Computed values

* gas-phase reaction [Ta(NH2)5]2 → 2 Ta(NH2)5: a collision-limit estimate on ωB97M(2)//PBE0-D3(BJ) (remark: not checked against measurements) log10 of an upper bound on the high-pressure rate constant in s⁻¹ at 200 °C 4.9, log10 of an upper bound on the high-pressure rate constant in s⁻¹ at 300 °C 7.8, log10 of an upper bound on the high-pressure rate constant in s⁻¹ at 400 °C 9.7
* gas-phase reaction Hf(MeCp)(OMe)3 → Hf(MeCp)(OMe)2 + OMe: a collision-limit estimate on ωB97M-V//PBE0-D3(BJ) (remark: not checked against measurements) log10 of an upper bound on the high-pressure rate constant in s⁻¹ at 200 °C -31.7, log10 of an upper bound on the high-pressure rate constant in s⁻¹ at 300 °C -22.7, log10 of an upper bound on the high-pressure rate constant in s⁻¹ at 400 °C -16.5
* gas-phase reaction ZrF3Cl → ZrF2Cl + F: a collision-limit estimate on CCSD(T)//PBE0-D3(BJ) (remark: not checked against measurements) log10 of an upper bound on the high-pressure rate constant in s⁻¹ at 200 °C -53.3, log10 of an upper bound on the high-pressure rate constant in s⁻¹ at 300 °C -41.0, log10 of an upper bound on the high-pressure rate constant in s⁻¹ at 400 °C -32.4
* gas-phase reaction InMe2(NH2) → InMe2 + NH2: a collision-limit estimate on ωB97M-V//PBE0-D3(BJ) (remark: not checked against measurements) log10 of an upper bound on the high-pressure rate constant in s⁻¹ at 200 °C -17.6, log10 of an upper bound on the high-pressure rate constant in s⁻¹ at 300 °C -11.4, log10 of an upper bound on the high-pressure rate constant in s⁻¹ at 400 °C -7.0
* gas-phase reaction WF5(hmds) → WF5 + hmds, hmds: bis(trimethylsilyl)amido: a collision-limit estimate on PBE0-D3(BJ) (remark: not checked against measurements) log10 of an upper bound on the high-pressure rate constant in s⁻¹ at 200 °C -15.1, log10 of an upper bound on the high-pressure rate constant in s⁻¹ at 300 °C -8.6, log10 of an upper bound on the high-pressure rate constant in s⁻¹ at 400 °C -4.1
* the gas-phase reaction MnCl3 → MnCl2 + Cl: a collision-limit estimate on PBE0-D3(BJ) (remark: not checked against measurements) log10 of an upper bound on the high-pressure rate constant in s⁻¹ at 200 °C -3.6, log10 of an upper bound on the high-pressure rate constant in s⁻¹ at 300 °C -0.3, log10 of an upper bound on the high-pressure rate constant in s⁻¹ at 400 °C 2.1
* gas-phase reaction AsH2(tBu) → AsH(tBu) + H: a collision-limit estimate on PBE0-D3(BJ) (remark: not checked against measurements) log10 of an upper bound on the high-pressure rate constant in s⁻¹ at 200 °C -16.1, log10 of an upper bound on the high-pressure rate constant in s⁻¹ at 300 °C -10.4, log10 of an upper bound on the high-pressure rate constant in s⁻¹ at 400 °C -6.3
* gas-phase reaction Ni(allyl)(hfac) → Ni(allyl) + hfac, hfac: hexafluoroacetylacetonato: a collision-limit estimate on PBE0-D3(BJ) (remark: not checked against measurements) log10 of an upper bound on the high-pressure rate constant in s⁻¹ at 200 °C -30.4, log10 of an upper bound on the high-pressure rate constant in s⁻¹ at 300 °C -21.4, log10 of an upper bound on the high-pressure rate constant in s⁻¹ at 400 °C -15.0
* gas-phase reaction Mo(CO)5(thf) → Mo(CO)4(thf) + CO, thf: tetrahydrofuran: a collision-limit estimate on ωB97M(2)//PBE0-D3(BJ) (remark: not checked against measurements) log10 of an upper bound on the high-pressure rate constant in s⁻¹ at 200 °C 2.4, log10 of an upper bound on the high-pressure rate constant in s⁻¹ at 300 °C 5.2, log10 of an upper bound on the high-pressure rate constant in s⁻¹ at 400 °C 7.1
* gas-phase reaction AlMe2(StBu) → AlMe2 + StBu: a collision-limit estimate on ωB97M-V//PBE0-D3(BJ) (remark: not checked against measurements) log10 of an upper bound on the high-pressure rate constant in s⁻¹ at 200 °C -24.5, log10 of an upper bound on the high-pressure rate constant in s⁻¹ at 300 °C -16.9, log10 of an upper bound on the high-pressure rate constant in s⁻¹ at 400 °C -11.5
* gas-phase reaction Sn(OMe)4 → Sn(OMe)3 + OMe: a collision-limit estimate on r2SCAN-D4//PBE0-D3(BJ) (remark: not checked against measurements) log10 of an upper bound on the high-pressure rate constant in s⁻¹ at 200 °C -10.1, log10 of an upper bound on the high-pressure rate constant in s⁻¹ at 300 °C -5.0, log10 of an upper bound on the high-pressure rate constant in s⁻¹ at 400 °C -1.4
* the gas-phase reaction BiMe2Cl → BiMe2 + Cl: a collision-limit estimate on CCSD(T)//PBE0-D3(BJ) (remark: not checked against measurements) log10 of an upper bound on the high-pressure rate constant in s⁻¹ at 200 °C -18.9, log10 of an upper bound on the high-pressure rate constant in s⁻¹ at 300 °C -12.8, log10 of an upper bound on the high-pressure rate constant in s⁻¹ at 400 °C -8.4
* the gas-phase reaction WCl4 → WCl3 + Cl: a collision-limit estimate on ωB97M-V//PBE0-D3(BJ) (remark: not checked against measurements) log10 of an upper bound on the high-pressure rate constant in s⁻¹ at 200 °C -23.1, log10 of an upper bound on the high-pressure rate constant in s⁻¹ at 300 °C -16.1, log10 of an upper bound on the high-pressure rate constant in s⁻¹ at 400 °C -11.1
* the gas-phase reaction InHI2 → InHI + I: a collision-limit estimate on PBE0-D3(BJ) (remark: not checked against measurements) log10 of an upper bound on the high-pressure rate constant in s⁻¹ at 200 °C -13.0, log10 of an upper bound on the high-pressure rate constant in s⁻¹ at 300 °C -7.8, log10 of an upper bound on the high-pressure rate constant in s⁻¹ at 400 °C -4.2
* gas-phase reaction ZnMe(GeH3) → ZnMe + GeH3: a collision-limit estimate on ωB97M(2)//PBE0-D3(BJ) (remark: not checked against measurements) log10 of an upper bound on the high-pressure rate constant in s⁻¹ at 200 °C -14.3, log10 of an upper bound on the high-pressure rate constant in s⁻¹ at 300 °C -8.8, log10 of an upper bound on the high-pressure rate constant in s⁻¹ at 400 °C -4.9
* gas-phase reaction CuCl(C2H4) → CuCl + C2H4: a collision-limit estimate on r2SCAN-D4//PBE0-D3(BJ) (remark: not checked against measurements) log10 of an upper bound on the high-pressure rate constant in s⁻¹ at 200 °C -4.6, log10 of an upper bound on the high-pressure rate constant in s⁻¹ at 300 °C -0.8, log10 of an upper bound on the high-pressure rate constant in s⁻¹ at 400 °C 1.9
* gas-phase reaction AlCl2(OPh) → AlCl2 + OPh: a collision-limit estimate on ωB97M-V//PBE0-D3(BJ) (remark: not checked against measurements) log10 of an upper bound on the high-pressure rate constant in s⁻¹ at 200 °C -25.9, log10 of an upper bound on the high-pressure rate constant in s⁻¹ at 300 °C -18.0, log10 of an upper bound on the high-pressure rate constant in s⁻¹ at 400 °C -12.5
* gas-phase reaction TaO(OMe)3 → TaO(OMe)2 + OMe: a collision-limit estimate on ωB97M(2)//PBE0-D3(BJ) (remark: not checked against measurements) log10 of an upper bound on the high-pressure rate constant in s⁻¹ at 200 °C -33.1, log10 of an upper bound on the high-pressure rate constant in s⁻¹ at 300 °C -23.9, log10 of an upper bound on the high-pressure rate constant in s⁻¹ at 400 °C -17.4
* gas-phase reaction GaMe2(O2CH) → GaMe2 + O2CH: a collision-limit estimate on ωB97M(2)//PBE0-D3(BJ) (remark: not checked against measurements) log10 of an upper bound on the high-pressure rate constant in s⁻¹ at 200 °C -35.5, log10 of an upper bound on the high-pressure rate constant in s⁻¹ at 300 °C -25.9, log10 of an upper bound on the high-pressure rate constant in s⁻¹ at 400 °C -19.2
* gas-phase reaction [LaBr3]2 → 2 LaBr3: a collision-limit estimate on r2SCAN-D4//PBE0-D3(BJ) (remark: not checked against measurements) log10 of an upper bound on the high-pressure rate constant in s⁻¹ at 200 °C -1.5, log10 of an upper bound on the high-pressure rate constant in s⁻¹ at 300 °C 2.1, log10 of an upper bound on the high-pressure rate constant in s⁻¹ at 400 °C 4.6
* the gas-phase reaction BH2(SMe) → BH2 + SMe: a collision-limit estimate on r2SCAN-D4//PBE0-D3(BJ) (remark: not checked against measurements) log10 of an upper bound on the high-pressure rate constant in s⁻¹ at 200 °C -31.8, log10 of an upper bound on the high-pressure rate constant in s⁻¹ at 300 °C -23.1, log10 of an upper bound on the high-pressure rate constant in s⁻¹ at 400 °C -16.9
* gas-phase reaction Y(iPr)Cl2 → YCl2 + iPr: a collision-limit estimate on ωB97M-V//PBE0-D3(BJ) (remark: not checked against measurements) log10 of an upper bound on the high-pressure rate constant in s⁻¹ at 200 °C -9.3, log10 of an upper bound on the high-pressure rate constant in s⁻¹ at 300 °C -4.3, log10 of an upper bound on the high-pressure rate constant in s⁻¹ at 400 °C -0.8
* gas-phase reaction NH2F → NHF + H: a collision-limit estimate on r2SCAN-D4//PBE0-D3(BJ) (remark: not checked against measurements) log10 of an upper bound on the high-pressure rate constant in s⁻¹ at 200 °C -22.7, log10 of an upper bound on the high-pressure rate constant in s⁻¹ at 300 °C -15.8, log10 of an upper bound on the high-pressure rate constant in s⁻¹ at 400 °C -10.9
* gas-phase reaction WO3 → WO2 + O: a collision-limit estimate on CCSD(T)//PBE0-D3(BJ) (remark: not checked against measurements) log10 of an upper bound on the high-pressure rate constant in s⁻¹ at 200 °C -46.1, log10 of an upper bound on the high-pressure rate constant in s⁻¹ at 300 °C -35.1, log10 of an upper bound on the high-pressure rate constant in s⁻¹ at 400 °C -27.3
* the gas-phase reaction Sn(tfac)2 → Sn(tfac) + tfac, tfac: trifluoroacetylacetonato: a collision-limit estimate on r2SCAN-D4//PBE0-D3(BJ) (remark: not checked against measurements) log10 of an upper bound on the high-pressure rate constant in s⁻¹ at 200 °C -18.6, log10 of an upper bound on the high-pressure rate constant in s⁻¹ at 300 °C -11.6, log10 of an upper bound on the high-pressure rate constant in s⁻¹ at 400 °C -6.7
* the gas-phase reaction [ZnMe(SMe)]2 → 2 ZnMe(SMe): a collision-limit estimate on ωB97M(2)//PBE0-D3(BJ) (remark: not checked against measurements) log10 of an upper bound on the high-pressure rate constant in s⁻¹ at 200 °C 7.5, log10 of an upper bound on the high-pressure rate constant in s⁻¹ at 300 °C 9.5, log10 of an upper bound on the high-pressure rate constant in s⁻¹ at 400 °C 11.0
* gas-phase reaction [ZnH(OiPr)]2 → 2 ZnH(OiPr): a collision-limit estimate on ωB97M-V//PBE0-D3(BJ) (remark: not checked against measurements) log10 of an upper bound on the high-pressure rate constant in s⁻¹ at 200 °C 0.2, log10 of an upper bound on the high-pressure rate constant in s⁻¹ at 300 °C 3.4, log10 of an upper bound on the high-pressure rate constant in s⁻¹ at 400 °C 5.7
* the gas-phase reaction WOF4(NCMe) → WOF4 + MeCN, NCMe: acetonitrile: a collision-limit estimate on r2SCAN-D4//PBE0-D3(BJ) (remark: not checked against measurements) log10 of an upper bound on the high-pressure rate constant in s⁻¹ at 200 °C 8.4, log10 of an upper bound on the high-pressure rate constant in s⁻¹ at 300 °C 9.8, log10 of an upper bound on the high-pressure rate constant in s⁻¹ at 400 °C 10.7
* gas-phase reaction HfCl3(OEt) → HfCl3 + OEt: a collision-limit estimate on CCSD(T)//PBE0-D3(BJ) (remark: not checked against measurements) log10 of an upper bound on the high-pressure rate constant in s⁻¹ at 200 °C -39.3, log10 of an upper bound on the high-pressure rate constant in s⁻¹ at 300 °C -29.1, log10 of an upper bound on the high-pressure rate constant in s⁻¹ at 400 °C -21.9
* gas-phase reaction In(iBu)Cl2 → InCl2 + iBu: a collision-limit estimate on CCSD(T)//PBE0-D3(BJ) (remark: not checked against measurements) log10 of an upper bound on the high-pressure rate constant in s⁻¹ at 200 °C -8.8, log10 of an upper bound on the high-pressure rate constant in s⁻¹ at 300 °C -3.7, log10 of an upper bound on the high-pressure rate constant in s⁻¹ at 400 °C -0.2
* gas-phase reaction Zn(iPrCp)2 → Zn(iPrCp) + iPrCp: a collision-limit estimate on ωB97M(2)//PBE0-D3(BJ) (remark: not checked against measurements) log10 of an upper bound on the high-pressure rate constant in s⁻¹ at 200 °C -6.7, log10 of an upper bound on the high-pressure rate constant in s⁻¹ at 300 °C -1.7, log10 of an upper bound on the high-pressure rate constant in s⁻¹ at 400 °C 1.8
* the gas-phase reaction GeF3Cl → GeF3 + Cl: a collision-limit estimate on PBE0-D3(BJ) (remark: not checked against measurements) log10 of an upper bound on the high-pressure rate constant in s⁻¹ at 200 °C -25.3, log10 of an upper bound on the high-pressure rate constant in s⁻¹ at 300 °C -17.9, log10 of an upper bound on the high-pressure rate constant in s⁻¹ at 400 °C -12.8